Simulation summary

compound	space group	method	result
LaAgZnAs2	P3m1	r2SCAN shifted to the HSE06 gap	refractive index at long wavelengths 3.93; electronic permittivity 15.5; refractive index at 589 nm 4.70; birefringence at long wavelengths 0.099; birefringence at 589 nm 0.131; onset of direct absorption at 1 per μm 0.88 eV
LaIn2AlSe6	C2/c, #15	r2SCAN+rVV10 shifted to the HSE06 gap	refractive index at long wavelengths 2.62; electronic permittivity 6.86; refractive index at 589 nm 2.95; birefringence at long wavelengths 0.060; birefringence at 589 nm 0.169; onset of direct absorption at 1 per μm 2.26 eV
stannite Cu2MnSnS4	I-42m, #121	r2SCAN shifted to the HSE06 gap	refractive index at long wavelengths 2.77; electronic permittivity 7.69; refractive index at 589 nm 2.96; birefringence at long wavelengths 0.108; birefringence at 589 nm 0.210; onset of direct absorption at 1 per μm 1.38 eV
LaAu2O4	I4_1/a, #88	r2SCAN shifted to the HSE06 gap	refractive index at long wavelengths 2.51; electronic permittivity 6.29; refractive index at 589 nm 2.63; birefringence at long wavelengths 0.159; birefringence at 589 nm 0.761; onset of direct absorption at 1 per μm 1.91 eV
BiAs2S4	P1	r2SCAN+rVV10 shifted to the HSE06 gap	refractive index at long wavelengths 3.11; electronic permittivity 9.69; refractive index at 589 nm 3.85; birefringence at long wavelengths 0.329; birefringence at 589 nm 0.617; onset of direct absorption at 1 per μm 1.99 eV
RbK3Ag2As2	Pm, #6	r2SCAN+rVV10 shifted to the HSE06 gap	refractive index at long wavelengths 2.57; electronic permittivity 6.63; refractive index at 589 nm 3.24; birefringence at long wavelengths 0.421; birefringence at 589 nm 0.976; onset of direct absorption at 1 per μm 2.15 eV
K2CuP4O12	Cc	r2SCAN shifted to the HSE06 gap	refractive index at long wavelengths 1.54; electronic permittivity 2.37; refractive index at 589 nm 1.55; birefringence at long wavelengths 0.038; birefringence at 589 nm 0.042; Abbe number 79
Cu2TeCl2	P-1, #2	r2SCAN+rVV10 shifted to the HSE06 gap	refractive index at long wavelengths 4.64; electronic permittivity 21.5; birefringence at long wavelengths 4.110; birefringence at 589 nm 0.926; onset of direct absorption at 1 per μm 0.56 eV; theoretical onset above band gap 0.12 eV
BeAl2Po4	I-4, #82	r2SCAN shifted to the HSE06 gap with spin–orbit coupling	refractive index at long wavelengths 3.21; electronic permittivity 10.3; refractive index at 589 nm 3.87; birefringence at long wavelengths 0.042; birefringence at 589 nm 0.038; onset of direct absorption at 1 per μm 0.96 eV
GaCmO3	Pnma, #62	r2SCAN shifted to the HSE06 gap	refractive index at long wavelengths 2.09; electronic permittivity 4.36; refractive index at 589 nm 2.12; birefringence at long wavelengths 0.025; birefringence at 589 nm 0.027; Abbe number 45
NbOCl3	P-42_1m, #113	r2SCAN+rVV10 shifted to the HSE06 gap	refractive index at long wavelengths 2.07; electronic permittivity 4.29; refractive index at 589 nm 2.16; birefringence at long wavelengths 0.061; birefringence at 589 nm 0.079; Abbe number 16
FeTiSbO6	P4_2nm, #102	r2SCAN+U shifted to the HSE06 gap	refractive index at long wavelengths 2.20; electronic permittivity 4.83; refractive index at 589 nm 2.29; birefringence at long wavelengths 0.129; birefringence at 589 nm 0.135; Abbe number 18
NaBaGaS3	Pnma, #62	r2SCAN shifted to the HSE06 gap	refractive index at long wavelengths 2.11; electronic permittivity 4.47; refractive index at 589 nm 2.19; birefringence at long wavelengths 0.054; birefringence at 589 nm 0.063; Abbe number 20
Na4PbSi2Te6	C2, #5	r2SCAN+rVV10 shifted to the HSE06 gap	refractive index at long wavelengths 2.71; electronic permittivity 7.36; refractive index at 589 nm 3.08; birefringence at long wavelengths 0.219; birefringence at 589 nm 0.293; onset of direct absorption at 1 per μm 2.46 eV
Ca3BiSb	Pmmn, #59	r2SCAN+rVV10 shifted to the HSE06 gap	refractive index at long wavelengths 3.10; electronic permittivity 9.59; refractive index at 589 nm 4.19; birefringence at long wavelengths 0.120; birefringence at 589 nm 0.224; onset of direct absorption at 1 per μm 1.77 eV
CsTlAs	C2/m	r2SCAN+rVV10 shifted to the HSE06 gap	refractive index at long wavelengths 3.50; electronic permittivity 12.2; refractive index at 589 nm 2.71; birefringence at long wavelengths 1.587; birefringence at 589 nm 0.877; onset of direct absorption at 1 per μm 0.78 eV
C16H11N2OP	P-1, #2	r2SCAN+rVV10 shifted to the HSE06 gap	refractive index at long wavelengths 1.86; electronic permittivity 3.44; refractive index at 589 nm 1.92; birefringence at long wavelengths 0.329; birefringence at 589 nm 0.375; Abbe number 19
Tl4Dy3TmS8	R-3m, #166	r2SCAN+rVV10 shifted to the HSE06 gap	refractive index at long wavelengths 2.59; electronic permittivity 6.69; refractive index at 589 nm 2.76; birefringence at long wavelengths 0.083; birefringence at 589 nm 0.103; onset of direct absorption at 1 per μm 3.27 eV
C12H18MoN4O4	Cc, #9	r2SCAN+rVV10 shifted to the HSE06 gap	refractive index at long wavelengths 1.73; electronic permittivity 3.00; refractive index at 589 nm 1.77; birefringence at long wavelengths 0.051; birefringence at 589 nm 0.055; Abbe number 30
CrF4	C2/c, #15	r2SCAN+U+rVV10 shifted to the HSE06 gap	refractive index at long wavelengths 1.72; electronic permittivity 2.96; refractive index at 589 nm 1.76; birefringence at long wavelengths 0.177; birefringence at 589 nm 0.202; Abbe number 24
BaZn2Sn2O7	I4/mmm, #139	r2SCAN shifted to the HSE06 gap	refractive index at long wavelengths 1.98; electronic permittivity 3.93; refractive index at 589 nm 2.03; birefringence at long wavelengths 0.002; birefringence at 589 nm 0.000; Abbe number 29
Ce2SeCl2F2	R-3m, #166	r2SCAN+rVV10 shifted to the HSE06 gap	refractive index at long wavelengths 1.91; electronic permittivity 3.64; refractive index at 589 nm 1.94; birefringence at long wavelengths 0.002; birefringence at 589 nm 0.006; Abbe number 35
CsAg2SbSe4	I222, #23	r2SCAN+rVV10 shifted to the HSE06 gap	refractive index at long wavelengths 2.48; electronic permittivity 6.13; refractive index at 589 nm 2.81; birefringence at long wavelengths 0.167; birefringence at 589 nm 0.193; onset of direct absorption at 1 per μm 2.16 eV
La(SeO4)F	C2/m, #12	r2SCAN shifted to the HSE06 gap	refractive index at long wavelengths 1.65; electronic permittivity 2.73; refractive index at 589 nm 1.67; birefringence at long wavelengths 0.043; birefringence at 589 nm 0.045; Abbe number 55
Rb2TiBr5Cl	I4mm, #107	r2SCAN+rVV10 shifted to the HSE06 gap	refractive index at long wavelengths 2.02; electronic permittivity 4.07; refractive index at 589 nm 2.19; birefringence at long wavelengths 0.036; birefringence at 589 nm 0.053; onset of direct absorption at 1 per μm 2.70 eV
MnRhPuO6	C2/c, #15	r2SCAN+U shifted to the HSE06 gap	refractive index at long wavelengths 3.25; electronic permittivity 10.6; refractive index at 589 nm 3.19; birefringence at long wavelengths 0.373; birefringence at 589 nm 1.090; onset of direct absorption at 1 per μm 1.33 eV
Cs2TaI4Cl2	C2/m, #12	r2SCAN+rVV10 shifted to the HSE06 gap	refractive index at long wavelengths 2.02; electronic permittivity 4.08; refractive index at 589 nm 2.10; birefringence at long wavelengths 0.075; birefringence at 589 nm 0.191; onset of direct absorption at 1 per μm 1.70 eV
Ba3Sr3Sb4As2	P-62m, #189	r2SCAN+rVV10 shifted to the HSE06 gap	refractive index at long wavelengths 3.08; electronic permittivity 9.47; birefringence at long wavelengths 1.268; birefringence at 589 nm 0.668; onset of direct absorption at 1 per μm 1.41 eV; theoretical onset above band gap 0.89 eV
TlSrIO6	P-31c, #163	r2SCAN shifted to the HSE06 gap	refractive index at long wavelengths 1.88; electronic permittivity 3.52; refractive index at 589 nm 1.92; birefringence at long wavelengths 0.090; birefringence at 589 nm 0.099; Abbe number 29
Cs2Ho2HfTe6	C2/m, #12	r2SCAN+rVV10 shifted to the HSE06 gap	refractive index at long wavelengths 2.60; electronic permittivity 6.78; refractive index at 589 nm 3.23; birefringence at long wavelengths 0.270; birefringence at 589 nm 0.812; onset of direct absorption at 1 per μm 2.16 eV
KNaPaTe3	P2_1/m, #11	r2SCAN+rVV10 shifted to the HSE06 gap	refractive index at long wavelengths 2.38; electronic permittivity 5.68; refractive index at 589 nm 2.59; birefringence at long wavelengths 0.158; birefringence at 589 nm 0.257; onset of direct absorption at 1 per μm 2.14 eV
CuC3N7H4	P-1	r2SCAN+rVV10 shifted to the HSE06 gap	refractive index at long wavelengths 1.95; electronic permittivity 3.81; refractive index at 589 nm 2.12; birefringence at long wavelengths 0.470; birefringence at 589 nm 0.635; onset of direct absorption at 1 per μm 2.62 eV